crystal, symmetry, method, remark, result, experiment
Fm-3m Ag(111) on Ama2 Sr2GeSe4(010), -, r2SCAN+rVV10, -, shortest interatomic distance across the interface 2.70 Å; interface dipole Δ 1.23 eV, -
bilayer with ZrSe₂ on top of MoTeS, -, r2SCAN+rVV10 with HSE06 band edges, this method failed a lab check: barrier for holes, valence band offset ΔE_v (positive if lower in ZrSe₂) -0.246 eV, -
Pnma YCuS2(100) on Fm-3m PbS(100), -, r2SCAN+rVV10, -, W_sep 0.386 J/m²; shortest interatomic distance across the interface 2.78 Å; interface dipole Δ 0.746 eV, -
"CsICl₂(011̄2) on BaBiO₃(001), fit 2", -, r2SCAN+rVV10, -, W_sep 0.258 J/m²; shortest interatomic distance across the interface 2.96 Å; interface dipole Δ 2.04 eV, -
"film of LaSF(001) on GaAs(110), fit 2", -, r2SCAN+rVV10 with HSE06 band edges, -, valence band offset ΔE_v (positive if lower in GaAs) -2.36 eV; conduction band offset ΔE_c (positive if lower in GaAs) -1.31 eV, -
Au(111) on CdSnAs₂(110), -, r2SCAN+rVV10, -, shortest interatomic distance across the interface 2.52 Å; interface dipole Δ 0.688 eV, -
film of SrMg₂Sb₂(0001) on BaO(100), -, r2SCAN+rVV10 with HSE06 band edges, -, valence band offset ΔE_v (positive if lower in BaO) 2.72 eV; conduction band offset ΔE_c (positive if lower in BaO) 0.786 eV, -
"TiSe₂(0001) on NaO(101̄0), fit 2", -, r2SCAN+rVV10, this method failed a lab check: work of separation, W_sep 0.657 J/m², -
film of KLaO₂(0001) on cubic ZrO₂(111), -, r2SCAN+rVV10 with HSE06 band edges, -, valence band offset ΔE_v (positive if lower in ZrO₂) 3.96 eV; conduction band offset ΔE_c (positive if lower in ZrO₂) 4.09 eV, -
"Fm-3m Ag(111) on Fm-3m HfO2(110), fit 2", -, r2SCAN+rVV10 with HSE06 band edges, this method failed a lab check: a barrier's change between two metals on one substrate, Schottky barrier height for electrons 2.43 eV; Schottky barrier height for holes 3.00 eV, -
MoSTe on Mo0.75W0.25Te2, -, HSE06 with r2SCAN's spin-orbit shift, -, calculated E_g(Mo₀.₇₅W₀.₂₅Te₂) 1.33 eV; calculated E_g(MoSTe) 1.49 eV, -
film of MnO₂(100) on TiO₂(100) [P4₂/mnm], -, r2SCAN+rVV10 with HSE06 band edges, -, valence band offset ΔE_v (positive if lower in TiO₂) 0.235 eV; conduction band offset ΔE_c (positive if lower in TiO₂) -1.36 eV, -
"P6/mmm AlB2(10-11) on I-42m Cu2HgSiTe4(110), fit 3", -, r2SCAN+rVV10 with HSE06 band edges, this method failed a lab check: a barrier's change between two metals on one substrate, Schottky barrier height for electrons 0.344 eV; Schottky barrier height for holes 0.349 eV, -
P42/mnm IrO2(101) on P42/mnm TiO2(101), -, r2SCAN+rVV10 with HSE06 band edges, this method failed a lab check: a barrier's change between two metals on one substrate, Schottky barrier height for electrons 1.48 eV; Schottky barrier height for holes 1.89 eV, -
monolayer WSe2 on V(110), -, r2SCAN+rVV10, -, work of adhesion W_adh for rigid separation 1.51 J/m²; out-of-plane spacing between the 2D layer and the electrode 2.32 Å; contact work function 4.94 eV; change in E_vac after adding the 2D layer -0.680 eV, -
SrGa₄(112) on NaScO₂(101̄4), -, r2SCAN+rVV10, this method failed a lab check: work of separation, W_sep 0.659 J/m², -
As₂Te₃(201) on CuInSe₂(110), -, r2SCAN+rVV10, -, W_sep 0.291 J/m²; shortest interatomic distance across the interface 2.89 Å; interface dipole Δ -0.702 eV, -
Bi₂Al₄O₉(010) on Bi₂GeTe₄(0001), -, r2SCAN+rVV10, -, W_sep 0.166 J/m²; shortest interatomic distance across the interface 3.48 Å; interface dipole Δ 0.00219 eV, -
Au(100) on Sr₂In₂O₅(100), -, r2SCAN+rVV10, -, shortest interatomic distance across the interface 2.19 Å, -
rhombohedral InSe(0001) on Cs₂P₃(111), -, r2SCAN+rVV10, -, W_sep 0.269 J/m²; shortest interatomic distance across the interface 3.61 Å; interface dipole Δ 1.75 eV, -
cubic ZrO₂(110) on Si₂CN₄(100), -, r2SCAN+rVV10, -, W_sep 2.10 J/m²; shortest interatomic distance across the interface 1.64 Å; interface dipole Δ -2.51 eV, -
film of OsSb₂(010) on InP(110), -, r2SCAN+rVV10 with HSE06 band edges, -, valence band offset ΔE_v (positive if lower in InP) 0.137 eV; conduction band offset ΔE_c (positive if lower in InP) -0.360 eV, -
Fm-3m Ir2P(100) on C2/c Ba2ZnO3(001), -, r2SCAN+rVV10, this method failed a lab check: work of separation, W_sep 1.62 J/m², -
XeF₄(100) on MgF₂(101), -, r2SCAN+rVV10, -, W_sep 0.595 J/m²; shortest interatomic distance across the interface 2.07 Å; interface dipole Δ -0.206 eV, -
Ni₂MnTe₃, "P6₃/mmc, no. 194", r²SCAN, -, average volume per atom 20.7 Å³/atom, -
bilayer with arsenene on top of BiTeBr, -, r2SCAN+rVV10, -, binding energy E_b 10.7 meV Å⁻²; d_interlayer 3.51 Å; interface dipole Δ -0.0613 eV, -
amorphous Hf0.8Ga0.2O1.9 on GaN, -, r²SCAN, a learned potential made the glass, insulator mass density ρ 8.43 g/cm3; optical dielectric constant of the insulator 4.05, -
Fd-3m Mg2GeO4(110) on Fd-3m MgRh2O4(110), -, r2SCAN+rVV10, -, W_sep 4.52 J/m²; shortest interatomic distance across the interface 1.92 Å; interface dipole Δ -0.391 eV, -
Yb on Si(111), -, r2SCAN with HSE06 band edges, -, Schottky barrier height for electrons 0.327 eV; Schottky barrier height for holes 0.792 eV, "Yb on Si: Schottky barrier for holes = 0.77 eV (p-type Si, not corrected for image force, I-V)"
Sn(100) on hexagonal NbN(101̄0), -, r2SCAN+rVV10, -, W_sep 1.11 J/m²; shortest interatomic distance across the interface 2.30 Å; contact potential difference V_CPD -1.49 eV, -
"Mo(110) on Ni₂Si(001), fit 3", -, r2SCAN+rVV10, -, W_sep 4.64 J/m²; shortest interatomic distance across the interface 2.41 Å; contact potential difference V_CPD 0.206 eV, -
C2/m As2Te3(100) on R-3 ZnPdF6(0001), -, r2SCAN+rVV10 with HSE06 band edges, -, valence band offset ΔE_v (positive if lower in ZnPdF₆) 2.64 eV; conduction band offset ΔE_c (positive if lower in ZnPdF₆) -0.593 eV, -